Computed values

[transition-state theory on HSE06-D3(BJ)//r2SCAN+rVV10] a-SiO2 (4.1 OH/nm²), reaction O-H* + Ru(acac)2(CO)2 → O-Ru(acac)(CO)2* + Hacac (Ru(acac)2(CO)2 = bis(acetylacetonato)dicarbonylruthenium) at a full inhibitor layer of bis(dimethylamino)dimethylsilane (bound by SiMe2(NMe2)2 + H* → SiC4H12N* + C2H7N; 2.1 per nm²), 1.45 nm² cell, gas at 10 Pa (remark: not checked against measurements; a structure isn't fully relaxed; from a constrained structure, not a true saddle; one patch of a glass that a learned potential made; the slab has a lower form; the top may be a constrained point on the way into the layer; with estimated vibrations): log10 of the net rate per site in s⁻¹, ignoring competing reactions (150 °C) = -25.1, log10 of the net rate per site in s⁻¹, ignoring competing reactions (250 °C) = -21.1, log10 of the net rate per site in s⁻¹, ignoring competing reactions (350 °C) = -18.3
[PBEsol on HSE06 geometries] cubic GaP, P vacancy defect (VP), charge 0, spin 1/2, about Cs symmetry, nucleus: P with 4 Ga at 2.35 to 2.37 Å, 2.35 Å from the atom with the most spin, mean of 2 alike (remark: this charge is never the stable one; the isotropic part lacks core polarization; in a test radical the isotropic part was over 25% off the all-electron value): isotropic ³¹P hyperfine coupling a = 74.7 MHz, axial ³¹P hyperfine coupling b (A∥ = a + 2b) = 11.2 MHz
[r2SCAN] Ir (#225), in shear on (001) along [100], other stresses relaxed: strain energy (at 1.4% shear strain) = 2.4 meV/atom, strain energy (at 3.5% shear strain) = 14.9 meV/atom, strain energy (at 7% shear strain) = 58.0 meV/atom, strain energy (at 10.5% shear strain) = 124.1 meV/atom
[HSE06] diamond cubic Si (#227), substitutional Zn impurity neighboring a substitutional Zn impurity (ZnSi–ZnSi), charge +1, spin 1/2, about C2h symmetry, nucleus: Si with 4 Si at 2.35 to 2.36 Å, 5.9 Å from the atom with the most spin, mean of 4 alike (remark: probably depends on the cell's size; sensitive to the k-mesh; rough, as it's sensitive to the k-mesh; the isotropic part lacks core polarization): principal ²⁹Si hyperfine value (smallest in size) = 0.08 MHz, principal ²⁹Si hyperfine value (middle in size) = 0.28 MHz, principal ²⁹Si hyperfine value (largest in size) = -3.64 MHz
[r2SCAN] amorphous InGaZnO4, Ga atom (bonded to 5 O; 3.66 Å from the defect) at interstitial H (charge +1; as a hydroxyl; nearest metals Zn at 2.2 Å, In at 2.6 Å, Ga at 2.7 Å, In at 2.8 Å and Ga at 2.9 Å) (remark: such values missed their lab check; a learned potential made the glass): quadrupole coupling C_Q of ⁷¹Ga = 18.5 MHz, field-gradient asymmetry η = 0.09
[rev-vdW-DF2] adsorbed RuO4 on Al-terminated RuAl(100) (remark: this method missed its lab check on binding energies; the surface itself rearranges): harmonic free energy of adsorption at 10 Pa (200 °C) = -6.47 eV, harmonic free energy of adsorption at 10 Pa (300 °C) = -6.18 eV, harmonic free energy of adsorption at 10 Pa (400 °C) = -5.90 eV
[LDA] yttrium- and titanium-doped Pca2_1 ZrO2 with the two dopants on 12.5% and 6.25% of the cation sites respectively and 3.12% of the O sites vacant for charge compensation, stress-free, one quasi-random Zr26Y4Ti2O62 cell, uniform polarization reversal with oxygen crossing the cation planes, through Pbcm (remark: the same calculation in r2SCAN+rVV10 missed its lab check; the polar phase is strongly distorted; real films switch at far lower fields): intrinsic coercive field from the path's steepest slope (forward) = 16.6 MV/cm, intrinsic coercive field from the path's steepest slope (backward) = 22.5 MV/cm
[DD-RSH-CAM] InAl7N8 (Cm), interstitial Ag, an ordered alloy (remark: a lower state may be missing; a further charge may be stable; this method missed its lab check): highest stable charge = 2 e, lowest stable charge = -1 e
[harmonic transition-state theory on optB88-vdW//rev-vdW-DF2] the reaction Ru(C2H5)Cl3* → Ru(C2H4)Cl3* + H* on Ru(0001) (remark: the same calculation in rev-vdW-DF2 missed its lab check on barriers): log10 of the forward rate constant in s⁻¹ (200 °C) = 7.1, log10 of the forward rate constant in s⁻¹ (300 °C) = 8.1, log10 of the forward rate constant in s⁻¹ (400 °C) = 8.8, log10 of the backward rate constant in s⁻¹ (300 °C, per site at unit coverages) = 4.3
[ωB97M-V] gas-phase reaction WBr6 + H2 → WHBr5 + HBr: magnitude of the transition state's imaginary frequency = 85 cm-1, H-H distance in the transition state (breaking bond) = 0.927 Å, W-Br distance in the transition state (breaking bond) = 2.779 Å, Br-H distance in the transition state (forming bond) = 1.813 Å, W-H distance in the transition state (forming bond) = 1.809 Å
[DD-r2SCAN] beta-Si3N4 (P63/m), interstitial H next to interstitial O, net spin 1 μB at charge -2 and 0 μB at charge -3, in a metastable form at charge -3 (remark: one charge is never the lowest (negative U); the pair isn't bound at some charges; such values missed their lab check): relaxation energy (charge -2, from the geometry of charge -3) = 2.09 eV, Huang Rhys factor (charge -2, from the geometry of charge -3) = 42, effective phonon energy (charge -2, along the -2/-3 configuration coordinate) = 47 meV, relaxation energy (charge -3, from the geometry of charge -2) = 1.59 eV, Huang Rhys factor (charge -3, from the geometry of charge -2) = 28, effective phonon energy (charge -3, along the -2/-3 configuration coordinate) = 51 meV
[r2SCAN + Landauer transport] Cl on Si sites of the (131) twin boundary in the C54 polymorph of TiSi2, 2.74 solute atoms per nm², with a the shortest axis and c the longest (remark: this method missed its lab check on pure metals' clean boundaries; may not be converged): specific resistance added to the clean boundary's = -0.070 fΩ m², specific resistance = 1.87 fΩ m², mean electron reflection probability = 53.8 %, Landauer conductance per area = 0.2880 ×10¹⁵ S/m²
[LDA] polar Pca2₁ phase of Hf0.5Zr0.5O2 with 6.25 cat.% Ca and 12.5 cat.% Nb, stress-free, one quasi-random Hf13Zr13Nb4Ca2O64 cell, uniform polarization reversal with oxygen crossing the cation planes, through Pbcm (remark: not checked against measurements): switching barrier = 133.5 meV per formula unit, energy of the reversed state relative to the start, with the dopants left in place = 3.1 meV per formula unit, spontaneous polarization (half the charge switched along c) = 66.8 μC/cm²
[LAK on r2SCAN geometries] a-InZnO (In:Zn = 1:3), O atom (bonded to 2 In and 2 Zn; 2.83 Å from the defect) at an O vacancy (charge 0; the missing O was bonded to 1 In and 3 Zn; nearest metals Zn at 1.7 Å, In at 1.9 Å, Zn at 2.1 Å, Zn at 2.4 Å and Zn at 3.2 Å) (remark: such values missed their lab check; a learned potential made the glass; it may ionize in a larger cell): quadrupole coupling C_Q of ¹⁷O = -1.64 MHz
[ωB97M(2)//PBE0-D3(BJ)] the gas-phase reaction Zr(NMe2)3(OMe) → Zr(NMe2)2(OMe) + NMe2 (remark: not checked against measurements): bond dissociation enthalpy at 298 K = 367.7 kJ/mol
[optB88-vdW//rev-vdW-DF2] (112) facet of tetragonal MoSi2, Si-terminated, with adsorbed NO, 1.24 nm² cell (remark: not checked against measurements; the surface itself rearranges): mean adsorption energy per adsorbate (negative if bound) (3.2 per nm²) = -2.73 eV, mean adsorption energy per adsorbate (negative if bound) (4.8 per nm²) = -2.77 eV, mean adsorption energy per adsorbate (negative if bound) (9.7 per nm²) = -2.60 eV
[r2SCAN+rVV10//rev-vdW-DF2] reaction SiF* + H* → HF* + Si* on Ni/Si-terminated NiSi(010) (axes b < a < c) (remark: not checked against measurements): reaction energy (each species adsorbed separately) = 2.03 eV
[r2SCAN + T-matrix and Boltzmann transport] bixbyite In2O3 (Ia-3), Au on In's site, S6-symmetric In site, charge +2, no free-carrier scattering, 1e20 defects/cm³ (remark: this method missed its lab check on dopants that give free carriers; the defect's scattering is probably a little low): mean phonon-defect scattering rate (0.5 THz) = 0.044 ns⁻¹, mean phonon-defect scattering rate (1 THz) = 0.62 ns⁻¹, mean phonon-defect scattering rate (1.5 THz) = 2.9 ns⁻¹, mean phonon-defect scattering rate (2 THz) = 9.5 ns⁻¹, mean phonon-defect scattering rate (3 THz) = 28 ns⁻¹, mean phonon-defect scattering rate (4 THz) = 47 ns⁻¹
[PBE0-D3(BJ)//ωB97X-D3(BJ)] gas-phase dissociation SiCpMe → SiMe + Cp (remark: not checked against measurements): bond dissociation energy at 0 K = 3.03 eV
[r2SCAN+rVV10] HfSiO4 glass, reaction Hf-O + H2O → Hf-OH + H-O of one molecule with one Hf-O bond, at one 1.98 Å bond picked as typical, with the attacked Hf bonded to 6 O, and the leaving O to 1 Si and 1 Hf at an angle of 134° to the bond (remark: a learned potential made the glass; other bonds change too; the attacked bond doesn't fully break): zero-point correction to the transition-state energy (relative to the free gas and the empty glass) = 0.09 eV, zero-point correction to the reaction energy (from the free gas and the empty glass) = 0.11 eV
[optB88-vdW//rev-vdW-DF2] adlayer of SiH3 on the Si-terminated (111) surface of NiSi2, 1.15 nm² cell (remark: not checked against measurements): mean formation energy per adsorbate (0.9 per nm², against SiH4(g) and H2(g)) = -0.67 eV, mean formation energy per adsorbate (2.6 per nm², against SiH4(g) and H2(g)) = -0.62 eV, mean formation energy per adsorbate (4.3 per nm², against SiH4(g) and H2(g)) = -0.61 eV, mean formation energy per adsorbate (5.2 per nm², against SiH4(g) and H2(g)) = -0.55 eV, mean formation energy per adsorbate (6.1 per nm², against SiH4(g) and H2(g)) = -0.50 eV, mean formation energy per adsorbate (6.9 per nm², against SiH4(g) and H2(g)) = -0.39 eV
[PW6B95-D3(BJ)//ωB97X-D3(BJ)] gas-phase addition of H2 to WO2Cl2 to form W(OH)2Cl2 (remark: not checked against measurements; strong spin-orbit coupling is left out): reaction enthalpy at 298 K = 107.5 kJ/mol
[PBEsol on rescaled r2SCAN geometries] TiAl (#123), F bound to the Al vacancy, F next to 4 Ti, including the vacancy's formation, F taken from F2 gas, removed Al referred to the pure element (remark: not checked against measurements; run without spin, though r2SCAN would give the crystal moments): solution energy (without zero-point energy) = -1.00 eV, solution energy (with zero-point energy from r2SCAN) = -0.97 eV
[PBEsol on rescaled r2SCAN geometries] Cu (#225), Zr_Cu-H_i pair, 108-site supercell, 4.07 Å apart, sharing 1 host neighbour, H beside 6 Cu (remark: not checked against measurements): binding energy (positive if they attract) = 0.016 eV
[transition-state theory on r2SCAN+rVV10] a-HfO2 (6.7 OH/nm²), full inhibitor layer of diethyl sulfide (bound by Et2S → Et2S*), 1.19 nm² cell, 2.5 molecules per nm² (remark: this method missed its lab check on layers' densities and losses; one patch of a glass that a learned potential made; this layer may not form): log10 of the rate constant of molecular desorption in s⁻¹ (150 °C) = 8.6, log10 of the rate constant of molecular desorption in s⁻¹ (250 °C) = 10.2, log10 of the rate constant of molecular desorption in s⁻¹ (350 °C) = 11.3, log10 of the rate constant of molecular desorption in s⁻¹ (450 °C) = 12.0
[PBE0-D3(BJ)//ωB97X-D3(BJ)] the gas-phase dissociative electron attachment e⁻ + TeH(NCO) → Te(NCO)⁻ + H (remark: not checked against measurements): thermochemical threshold energy at 0 K = 0.10 eV
[B3LYP-D4/C-PCM with no outer waters] aqueous species Mn(HO2)3(H2O)3⁻, distorted octahedral, sextet, ligand bound by 2 O and 1 OH, protonated at O ×2 and coordinated O; ligand, in any protonation state: peroxide: highest harmonic wavenumber = 3811 cm-1
[ωB97M-V//ωB97X-D3(BJ)] gas-phase addition MoO2(acac)2 + SiH4 → MoH(O)(SiH3O)(acac)2, acac: acetylacetonate (remark: not checked against measurements): activation enthalpy at 298 K (from separated reactants, singlet path) = 124.5 kJ/mol
[r2SCAN with HSE06 band edges] YAl3N4 (#8), As substituting for N (AsN), an ordered alloy, on the 2a site with 4 Al neighbours at a mean 2.02 Å, in the growth that favours it most, with chemical potentials relative to the elements of -0.75 eV for As and -1.03 eV for N (remark: a lower state may be missing; the host itself is unstable; the chemical potentials are unsure; not checked against measurements): formation energy with Fermi level at valence band top (charge +2) = -0.68 eV, formation energy with Fermi level at valence band top (charge +1) = 0.11 eV, formation energy with Fermi level at valence band top (charge 0) = 1.04 eV, formation energy with Fermi level at valence band top (charge -1) = 5.25 eV, formation energy with Fermi level in mid gap = 1.04 eV
[transition-state theory on optB88-vdW//r2SCAN+rVV10] model native oxide of W: a-WO3, 4.1 OH nm⁻², reaction MoCp2H2 → MoH(C5H5)2* + H* (MoCp2H2 = bis(cyclopentadienyl)dihydridomolybdenum), 1.46 nm² cell, gas at 10 Pa (remark: r2SCAN+rVV10 missed its lab check on sticking probabilities; a higher saddle may lie on the way; an unconfirmed saddle; one patch of a glass that a learned potential made; with estimated vibrations): log10 of the rate constant of the reaction from the adsorbed state in s⁻¹ (250 °C) = -0.4
[HSE06 on r2SCAN+rVV10 geometries] polar orthorhombic (Pca21) HfO2 with Zr on 75% of the cation sites, with the dopants filling adjacent cation planes in turn, normal to the polar phase's b axis, stress-free, Zr24Hf8O64 cell, lowest unconstrained path found for polarization reversal in 32 formula units (remark: not checked against measurements): switching barrier = 49.0 meV per formula unit
[r2SCAN+rVV10//rev-vdW-DF2] RhO(EtCp) adsorbed on Rh(211) (remark: the same calculation in rev-vdW-DF2 missed its lab check; a bond is so stretched that an adsorbate may be little more than its pieces; the slab's lower magnetic state isn't used): formation energy (against Rh(s), CH4(g), H2O(g) and H2(g)) = 5.30 eV